HSE06 run on LuPd2Au2 (space group C2/m) (remark: doubtful: it includes the strain energy of another functional's geometry) finished: E_mix (ref. LuPd4 and LuAu4, both I4/m) = -33.04 meV atom⁻¹